Computed values

With HISS, we obtain for K2ZnSnBi2 [#156] a lowest optical phonon frequency at Γ (imaginary shown as negative) of 13.09 cm⁻¹.

Calculations on GdCuO2 [P63/mmc] (-1% biaxial strain in the (0001) plane) with LDA+U yield a net spin moment of 1.75 Bohr magnetons per atom.

With rigid-ion Morse (force field), we obtain for BaMg3O4 [#65] (remark: without LO-TO splitting) an ω_max(Γ) of 681 cm⁻¹.

Calculations on Na2AgAuF8 [#69] with HSE06 (remark: doubtful: it includes the strain energy of another functional's geometry) yield a mixing energy relative to NaAgF4 and NaAuF4 in the I4/mcm structure of 0.742 meV atom⁻¹.

With HSE06, we obtain for MgTi2B6 [#191] (with the lattice vectors of MgSc2B6) a N(E) within ~0.2 eV of E_F of 0.197 states/eV per atom.

Calculations on Ti3Si4C7 [#160] with vdW-DF3-opt2 yield a volume per atom of 11.5 Å³ per atom.

With HSE06, we obtain for TiAgZn2 [Fm-3m] a volume per atom of 15.5 Å³ per atom.

Calculations on MgSO4 [Cmcm] with r²SCAN yield an enthalpy of formation of -2.18 eV per atom. Measurements on it find a formation enthalpy of -1284.9 kJ/mol (298 K).

With HSE06, we obtain for Ag2CuSbS4 [#82] an enthalpy of formation of -0.24 eV per atom.

With GGA-PBEsol, we obtain for Al5N2P2As [#160] (uniaxial strain ∥ [1-100]: -2%) (remark: without LO-TO splitting) an ω_max(Γ) of 700 cm⁻¹.

With SCAN, we obtain for TiNiPtAl [#216] (under an applied pressure of 8 GPa) a N(E) within ~0.2 eV of E_F of 0.723 states/eV per atom and an average v_F of 3.372 10⁵ m/s.

Calculations on ordered Sc0.6Al0.4N [#12] with GGA-PBEsol yield a crystal density of 4.267 g/cc, a mean nearest-neighbor separation of 2.113 Å, a lattice parameter a of 10.07 Å, a lattice parameter b of 3.046 Å, a lattice parameter c of 7.486 Å and a ∠(a, c) of the conventional cell of 118.7 deg.